DFT results

formula; space group; method; result
Al3Ti2Hf3; P6_3/mcm; DFT (r2SCAN); "maximum atomic magnetic moment μ_max 0.54 μB; Js 0.00 T; absolute value of the spin polarization at EF 0.00 %; energy of the lowest non-ferromagnetic order relative to the ferromagnetic state -4 meV per magnetic atom"
Pd12La2As7; P-3; DFT (r2SCAN); "ρ 9.45 g/cm^3; energy relative to the most stable decomposition products -4 meV atom⁻¹; atomisation energy per atom 4.36 eV atom⁻¹; total DOS at the Fermi energy 0.45 per eV per atom"
InNi6Ta; P6_3/mmc; r²SCAN+rVV10; volume per atom 12.1 Å³ per atom
Cu4Sr3Sb4; C2/m; Ziman's formula (on r²SCAN's electron-phonon coupling, with PBEsol's spin-orbit correction); r2SCAN phonon-limited temperature coefficient of resistivity α at 300 K with any correction for spin-orbit coupling 0.346 % per K
Ni2CoP2O8; P2_1/c; r²SCAN+U; volume per atom 10.8 Å³ per atom
ordered Mg0.5Hg0.5SnP2; I-4; HSEsol; magnetic moment 0.00 μB/atom
Ga3ZnLa (110); I4mm; DFT (r2SCAN); surface formation energy 0.99 J/m²
GaCrB2O6; R-3; Boltzmann equation in r²SCAN+U; "wave-like tunneling fraction of the lattice thermal conductivity at 300 K from the Boltzmann transport equation with r2SCAN+U 1.24 %; mean phonon Γ/ω at 300 K (r2SCAN+U BTE) 0.79 %"